{"compound": "SrTiO3 in the cubic Pm-3m structure with 12.5% of the Ti atoms replaced by W (2.1×10²¹ cm⁻³)", "system": "periodically repeated neutral dopants, lattice constants fixed at the undoped r2SCAN values, no SOC", "method": "LAK on r2SCAN geometries", "remark": "not checked against measurements", "Fermi velocity relative to that of the undoped band, corrected for supercell zone folding": 1.02, "spectral weight of the band crossing E_F after unfolding [%]": 94, "site-projected band weight on W (Fermi surface) [%]": 21, "fraction of the band on the replaced host atom prior to doping, at the Fermi surface [%]": 12}
{"compound": "Ga_Mg-doped MgZnO2 (Pmc21) at 12.5% site fraction, 2.6×10²¹ Ga/cm³", "system": "ordered alloy supercell, periodic charge-neutral doping, pristine r2SCAN lattice constants, SOC not included", "method": "TASK on r2SCAN geometries", "remark": "not checked against measurements", "Fermi velocity relative to that of the undoped band, corrected for supercell zone folding": 1, "spectral weight of the band crossing E_F after unfolding [%]": 90, "site-projected band weight on Ga (Fermi surface) [%]": 9.2, "fraction of the band on the replaced host atom prior to doping, at the Fermi surface [%]": 0.8}